Calculated properties

rhombohedral Na4Sn2Si3O12 (R-3c, no. 167) was studied in r2SCAN, where its average volume per atom equals 12.3 Å3/atom. LaYTe2 (R-3m) was studied in r2SCAN+rVV10, where its average volume per atom equals 31.2 Å3/atom. tetragonal BaSr2BiN (P4/mmm, no. 123) was studied in r2SCAN+rVV10, where its average volume per atom equals 30.0 Å3/atom. TaMoSe2S2 (P-6m2) was studied in r2SCAN+rVV10, where its average volume per atom equals 20.1 Å3/atom. tetragonal CrCo5Al4 (P4/mmm, no. 123) was studied in r2SCAN, where its average volume per atom equals 11.4 Å3/atom. orthorhombic YCrSb3 (Pbcm, no. 57) was studied in r2SCAN, where its average volume per atom equals 24.4 Å3/atom. Within r2SCAN+rVV10, tetragonal LiAuGa2Te4 (I-4, no. 82) is found to have an average volume per atom of 29.3 Å3/atom. monoclinic SrCr3(P2O7)2 (P21/c, no. 14) was studied in r2SCAN+U, where its average volume per atom equals 12.4 Å3/atom. Within r2SCAN, orthorhombic SrZn2GaGe (Imm2, no. 44) is found to have an average volume per atom of 20.1 Å3/atom. Within r2SCAN, tetragonal LaPdGa2Al4 (P4/mmm, no. 123) is found to have an average volume per atom of 18.9 Å3/atom. tetragonal CaRh2Zn2B (P4/mmm, no. 123) was studied in r2SCAN, where its average volume per atom equals 15.8 Å3/atom. orthorhombic TiZn6Al (Cmmm, no. 65) was studied in r2SCAN, where its average volume per atom equals 14.7 Å3/atom.